CdGa₂Se₄ (space group P4̄2m) by TASK => computed smallest direct gap 2.307 eV [experiment: CdGa2Se4 (I-4): smallest direct gap = 2.43 eV (direct, optical absorption)]
cubic CaSiO3 perovskite (space group Pm-3m), -1% uniaxial strain along [001] by MACE-MPA-0+D3(BJ) (machine-learned potential) => lowest optical phonon at the zone centre (negative if imaginary) 239.2 cm⁻¹